An ordered monolayer of the thiol C11H22S (R-SH → RS* + ½ H2, R = undec-10-enyl) on pristine (111) facet of Cu (coverage 4.55 molecules nm⁻², 1 per surface cell) was studied in rev-vdW-DF2 (remark: not checked against measurements), where its work function of the uncoated surface equals 5.06 eV.